Calculated properties

Compound, Case, Functional, Remark, Oxygen K-edge absorption threshold shift ΔE relative to the same atom in the absence of the defect [eV], "ΔE_centroid (O K-edge XAS, relative to the same atom without the defect) [eV]"
amorphous In-Ga-Zn-O (In:Ga:Zn = 2:3:1), "O atom (neighbours Ga at 1.82 Å (which has 4 O), Ga at 1.88 Å (4 O), In at 2.23 Å (6 O); 1.76 Å from the defect) at an O vacancy (charge +2; the missing O was bonded to 1 In and 2 Ga; nearest metals Ga at 1.9 Å, Ga at 2.3 Å, In at 2.5 Å, In at 3.0 Å and Ga at 3.2 Å)", LAK with a full core hole on r2SCAN geometries, such values missed their lab check; a learned potential made the glass, 0.09, -0.38
amorphous InGaZnO4 generated with a cooling rate of 3 K/ps, "O atom (of a hydroxyl; neighbours Ga at 1.85 Å (which has 4 O), Ga at 2.14 Å (5 O); H at 0.992 Å; 0.99 Å from the defect) at interstitial H (charge +1; as a hydroxyl; nearest metals Ga at 2.3 Å, Ga at 2.6 Å, In at 2.8 Å, In at 3.1 Å and In at 3.1 Å)", r2SCAN with a full core hole, such values missed their lab check; a learned potential made the glass, 1.29, 0.74